{"formula": "O-transfer step from adsorbed CH₃CO to the Ir(100) surface, CH₃CO* → CH₃C* + O*", "xc": "harmonic transition-state theory on RPBE//rev-vdW-DF2", "log10 k_fwd (s⁻¹) at 200 °C": 7.5, "log10 k_fwd (s⁻¹) at 300 °C": 8.5, "log10 k_fwd (s⁻¹) at 400 °C": 9.2, "log10 of the site-normalized backward rate constant in s⁻¹ at unit coverages, 300 °C": 6.1}
{"formula": "surface reaction Mo(CH₂CHCHCH₂)₂_ads → Mo(CH₂CHCHCH₂)_ads + CH₂CHCHCH₂_ads over Mo(110)", "xc": "harmonic transition-state theory on RPBE//rev-vdW-DF2", "remark": "the barrier may be too low, as DFT didn't follow the whole path; the barrier may be far too high, as the path may not begin at the reactant's lowest pose", "log10 k_fwd (s⁻¹) at 200 °C": 4.8, "log10 k_fwd (s⁻¹) at 300 °C": 6.2, "log10 k_fwd (s⁻¹) at 400 °C": 7.2, "log10 of the site-normalized backward rate constant in s⁻¹ at unit coverages, 300 °C": 4.8}
{"formula": "reaction Ru(dmbd)(CO)3* → Ru(CO)3* + dmbd* on Al-terminated RuAl(100) precovered with 6.2 CH3 per nm²", "case": "1.61 nm² cell, dmbd: 2,3-dimethylbutadiene", "xc": "harmonic transition-state theory on r2SCAN+rVV10//rev-vdW-DF2", "remark": "the same calculation in rev-vdW-DF2 missed its lab check on clean surfaces' barriers; a lower path may have been missed; DFT didn't follow the whole path; may be too fast, as any rise to the separated fragments isn't counted", "log10 k_fwd (s⁻¹) at 200 °C": -2.8, "log10 k_fwd (s⁻¹) at 300 °C": -0.1, "log10 k_fwd (s⁻¹) at 400 °C": 1.8, "decadic logarithm of the reactive sticking coefficient at 300 °C in the absence of blocking by the layer": -11.4}
{"formula": "surface reaction CH₂CHCHCH(ads) + O(ads) → CH₂CHCCH(ads) + OH(ads) on Rh(100)", "xc": "harmonic transition-state theory on RPBE//rev-vdW-DF2", "log10 k_fwd (s⁻¹ per site, unit coverages) at 200 °C": 0.5, "log10 k_fwd (s⁻¹ per site, unit coverages) at 300 °C": 2.6, "log10 k_fwd (s⁻¹ per site, unit coverages) at 400 °C": 4.2, "log10 of the site-normalized backward rate constant in s⁻¹ at unit coverages, 300 °C": -0.8}
{"formula": "reaction Ni(tmeda)(C2H5)Cl* → Ni(tmeda)(C2H4)Cl* + H* on Al-terminated NiAl(100)", "case": "tmeda: tetramethylethylenediamine", "xc": "harmonic transition-state theory on optB88-vdW//rev-vdW-DF2", "remark": "the same calculation in rev-vdW-DF2 missed its lab check on barriers; a bond is so stretched that an adsorbate may be little more than its pieces; a pose with a barely broken bond is lower; the path may rise further; only an estimate, as no saddle converged", "log10 k_fwd (s⁻¹) at 200 °C": 11.9, "log10 k_fwd (s⁻¹) at 300 °C": 12.2, "log10 k_fwd (s⁻¹) at 400 °C": 12.4}
{"formula": "RuF₅* → RuF₄* + F* on Ru(0001) precovered with 11.8 F/nm²", "case": "lateral cell area: 1.02 nm²", "xc": "harmonic transition-state theory on rev-vdW-DF2", "remark": "this method missed its lab check on clean surfaces' barriers; an adsorbed state may be short-lived; the barrier may be too high, as the path starts above the reactants' lowest state; may be too fast, as any rise to the separated fragments isn't counted", "log10 k_fwd (s⁻¹) at 200 °C": 4.1, "log10 k_fwd (s⁻¹) at 300 °C": 5.9, "log10 k_fwd (s⁻¹) at 400 °C": 7.1}
{"formula": "splitting of surface-bound SiH₂I₂ into surface-bound SiH₂I and I on the Co/Si-terminated (100) face of CoSi already carrying 3.4 CO adsorbates per square nanometer", "case": "lateral cell area: 1.17 nm²", "xc": "harmonic transition-state theory on optB88-vdW//rev-vdW-DF2", "remark": "the same calculation in rev-vdW-DF2 missed its lab check on clean surfaces' barriers; an adsorbed state may be short-lived", "log10 k_fwd (s⁻¹) at 200 °C": 8.1, "log10 k_fwd (s⁻¹) at 300 °C": 8.9, "log10 k_fwd (s⁻¹) at 400 °C": 9.4}
{"formula": "reaction SiH₃Cl* → SiH₂Cl* + H* on Si-terminated Mo₃Si(110) precovered with 3.7 PF₃ per nm²", "case": "lateral cell area: 1.35 nm²", "xc": "harmonic transition-state theory on r2SCAN+rVV10//rev-vdW-DF2", "remark": "the same calculation in rev-vdW-DF2 missed its lab check on clean surfaces' barriers; the layer rearranges into a higher form than its reference, and a lower one may exist", "log10 k_fwd (s⁻¹) at 200 °C": 10.9, "log10 k_fwd (s⁻¹) at 300 °C": 11.3, "log10 k_fwd (s⁻¹) at 400 °C": 11.7, "log10 of the site-normalized backward rate constant in s⁻¹ at unit coverages, 300 °C": 9.8, "decadic logarithm of the reactive sticking coefficient at 300 °C in the absence of blocking by the layer": 0.0}
{"formula": "the reaction SiICH2CHCH2* → CH2CHCH2* + SiI* on Co/Si-terminated CoSi2(110)", "xc": "harmonic transition-state theory on r2SCAN+rVV10//rev-vdW-DF2", "remark": "the same calculation in rev-vdW-DF2 missed its lab check on barriers; the surface itself rearranges", "log10 k_fwd (s⁻¹) at 200 °C": 3.7, "log10 k_fwd (s⁻¹) at 300 °C": 5.4, "log10 k_fwd (s⁻¹) at 400 °C": 6.5}
{"formula": "reaction TaF₅* → TaF₄* + F* on Si-terminated TaSi₂(10-12) precovered with 3.9 N(CH₃)₂ per nm²", "case": "lateral cell area: 1.53 nm²", "xc": "harmonic transition-state theory on r2SCAN+rVV10//rev-vdW-DF2", "remark": "the same calculation in rev-vdW-DF2 missed its lab check on clean surfaces' barriers; the layer rearranges into a higher form than its reference, and a lower one may exist; may be too fast, as any rise to the separated fragments isn't counted", "log10 k_fwd (s⁻¹) at 200 °C": 2.7, "log10 k_fwd (s⁻¹) at 300 °C": 4.0, "log10 k_fwd (s⁻¹) at 400 °C": 5.0, "decadic logarithm of the reactive sticking coefficient at 300 °C in the absence of blocking by the layer": -8.7}
{"formula": "surface step Mo(PF₃)(ads) → Mo(ads) + PF₃(ads) on Mo₅Si₃(110) with Si termination", "xc": "harmonic transition-state theory on rev-vdW-DF2", "remark": "this method missed its lab check on barriers; a ligand is bound by another atom than usual", "log10 k_fwd (s⁻¹) at 200 °C": 0.0, "log10 k_fwd (s⁻¹) at 300 °C": 2.3, "log10 k_fwd (s⁻¹) at 400 °C": 3.8}
{"formula": "reaction Mo(C6H6)* → Mo(cyclo[CCHCHCHCHCH])* + H* on Mo/Si-terminated tetragonal MoSi2(110)", "xc": "harmonic transition-state theory on RPBE//rev-vdW-DF2", "log10 k_fwd (s⁻¹) at 200 °C": 0.0, "log10 k_fwd (s⁻¹) at 300 °C": 2.2, "log10 k_fwd (s⁻¹) at 400 °C": 3.7, "log10 of the site-normalized backward rate constant in s⁻¹ at unit coverages, 300 °C": 7.9}
{"formula": "reaction Ti(N(CH3)2)2Cl2* → Ti(N(CH3)2)Cl2* + N(CH3)2* on Al-terminated γ-TiAl(110) precovered with 5.8 C2H5 per nm²", "case": "lateral cell area: 1.37 nm²", "xc": "harmonic transition-state theory on optB88-vdW//rev-vdW-DF2", "remark": "the same calculation in rev-vdW-DF2 missed its lab check on clean surfaces' barriers; the surface itself rearranges; the layer rearranges into a higher form than its reference, and a lower one may exist; may include a further rebuilding of the surface; only an estimate, as no saddle converged; may be too fast, as any rise to the separated fragments isn't counted", "log10 k_fwd (s⁻¹) at 200 °C": -23.5, "log10 k_fwd (s⁻¹) at 300 °C": -17.5, "log10 k_fwd (s⁻¹) at 400 °C": -13.3, "decadic logarithm of the reactive sticking coefficient at 300 °C in the absence of blocking by the layer": -28.4}
{"formula": "reaction Ni(CH2CHCH2)(Cp)* → Ni(Cp)* + CH2CHCH2* on Ni-terminated δ-Ni2Si(100) (axes b < a < c) precovered with 5.7 CH3 per nm²", "case": "lateral cell area: 1.05 nm²", "xc": "harmonic transition-state theory on r2SCAN+rVV10//rev-vdW-DF2", "remark": "the same calculation in rev-vdW-DF2 missed its lab check on clean surfaces' barriers; the layer rearranges into a higher form than its reference, and a lower one may exist; may be too fast, as any rise to the separated fragments isn't counted", "log10 k_fwd (s⁻¹) at 200 °C": -3.1, "log10 k_fwd (s⁻¹) at 300 °C": -0.4, "log10 k_fwd (s⁻¹) at 400 °C": 1.5, "decadic logarithm of the reactive sticking coefficient at 300 °C in the absence of blocking by the layer": -11.4}
{"formula": "the reaction Al(CH3)2Cl2* + ZrCl3* → Zr(CH3)Cl3* + Al(CH3)Cl2* on Al-terminated D023-ZrAl3(110)", "xc": "harmonic transition-state theory on RPBE//rev-vdW-DF2", "remark": "the saddle is only one stage's, and another may be higher; DFT didn't follow the whole path", "log10 k_fwd (s⁻¹ per site, unit coverages) at 200 °C": 3.6, "log10 k_fwd (s⁻¹ per site, unit coverages) at 300 °C": 5.1, "log10 k_fwd (s⁻¹ per site, unit coverages) at 400 °C": 6.1, "log10 of the site-normalized backward rate constant in s⁻¹ at unit coverages, 300 °C": 1.6}
{"formula": "F-transfer step from adsorbed Al(CH₃)F to the Pt(111) surface, Al(CH₃)F* → Al(CH₃)* + F*", "xc": "harmonic transition-state theory on optB88-vdW//rev-vdW-DF2", "remark": "the same calculation in rev-vdW-DF2 missed its lab check on barriers; a bond is so stretched that an adsorbate may be little more than its pieces", "log10 k_fwd (s⁻¹) at 200 °C": -7.5, "log10 k_fwd (s⁻¹) at 300 °C": -3.8, "log10 k_fwd (s⁻¹) at 400 °C": -1.2}
{"formula": "reaction Al(Cp)* → Al* + (Cp)* on Al/Cu-terminated η2-CuAl(001) (axes b < c < a)", "xc": "harmonic transition-state theory on r2SCAN+rVV10//rev-vdW-DF2", "remark": "the same calculation in rev-vdW-DF2 missed its lab check on barriers; only an estimate, as no saddle converged", "log10 k_fwd (s⁻¹) at 200 °C": 11.2, "log10 k_fwd (s⁻¹) at 300 °C": 11.3, "log10 k_fwd (s⁻¹) at 400 °C": 11.4, "log10 of the site-normalized backward rate constant in s⁻¹ at unit coverages, 300 °C": 8.0, "log10 of the reactive sticking coefficient at 300 °C": 0.0}
{"formula": "SiF₄* → SiF₃* + F* on Si-terminated tetragonal WSi₂(112) with 9.6 F/nm² preadsorbed", "case": "lateral cell area: 1.24 nm²", "xc": "harmonic transition-state theory on optB88-vdW//rev-vdW-DF2", "remark": "the same calculation in rev-vdW-DF2 missed its lab check on clean surfaces' barriers; the surface itself rearranges; may include a further rebuilding of the surface", "log10 k_fwd (s⁻¹) at 200 °C": -12.4, "log10 k_fwd (s⁻¹) at 300 °C": -8.2, "log10 k_fwd (s⁻¹) at 400 °C": -5.3, "decadic logarithm of the reactive sticking coefficient at 300 °C in the absence of blocking by the layer": -19.6}
{"formula": "surface step SiH₃N(CH₃)₂(ads) → N(CH₃)₂(ads) + SiH₃(ads) on Ni/Si-terminated NiSi(111) with a preadsorbed Cl coverage of 6.9 nm⁻²", "case": "lateral cell area: 1.16 nm²", "xc": "harmonic transition-state theory on rev-vdW-DF2", "remark": "this method missed its lab check on clean surfaces' barriers; the layer rearranges into a higher form than its reference, and a lower one may exist; only an estimate, as no saddle converged; may be too fast, as any rise to the separated fragments isn't counted", "log10 k_fwd (s⁻¹) at 200 °C": -3.8, "log10 k_fwd (s⁻¹) at 300 °C": -1.2, "log10 k_fwd (s⁻¹) at 400 °C": 0.6, "decadic logarithm of the reactive sticking coefficient at 300 °C in the absence of blocking by the layer": -12.9}
{"formula": "reaction H2* → 2 H* on Al-terminated θ-CuAl2(001) precovered with 7.5 I per nm²", "case": "lateral cell area: 1.46 nm²", "xc": "harmonic transition-state theory on rev-vdW-DF2", "remark": "this method missed its lab check on clean surfaces' barriers; the surface itself rearranges; the layer rearranges into a higher form than its reference, and a lower one may exist; may include a further rebuilding of the surface", "log10 k_fwd (s⁻¹) at 200 °C": -2.8, "log10 k_fwd (s⁻¹) at 300 °C": -0.8, "log10 k_fwd (s⁻¹) at 400 °C": 0.7, "log10 of the site-normalized backward rate constant in s⁻¹ at unit coverages, 300 °C": 3.8, "decadic logarithm of the reactive sticking coefficient at 300 °C in the absence of blocking by the layer": -11.8}
{"formula": "the reaction TiBr4* + SiI3* → TiBr3* + SiBrI3* on Si-terminated C49-TiSi2(021) (axes a < c < b)", "xc": "harmonic transition-state theory on RPBE//rev-vdW-DF2", "remark": "an adsorbed state has a lower form, perhaps behind a barrier; the surface itself rearranges; an adsorbate has partly split; close to its periodic image, so may depend on the cell's size; only an estimate, as no saddle converged; further bonds break past the saddle", "log10 k_fwd (s⁻¹ per site, unit coverages) at 200 °C": -5.8, "log10 k_fwd (s⁻¹ per site, unit coverages) at 300 °C": -2.7, "log10 k_fwd (s⁻¹ per site, unit coverages) at 400 °C": -0.5}